DFT results

MoCrP2 (#187), 19% unlike-species pairs, P-6m2 ordering; HSEsol (remark: doubtful: it includes the strain energy of another functional's geometry); energy relative to the P-6m2 order with 12% unlike pairs -1.601 meV/atom